r2SCAN on r2SCAN+rVV10 geometries run on clean (100) surface of germanium with p(2×2) ordering of buckled dimers, surface Ge atom (bonded to 3 Ge, and to O of the adsorbate; 0.6 Å below the adsorbate-free surface's top heavy atom) beside intact adsorbed SiMe3(OMe), surface concentration Γ = 0.78 nm⁻² finished: Bader charge of Ge (ground state) = 0.30 e, Bader charge of Ge (with the core hole, counting its charge) = 0.11 e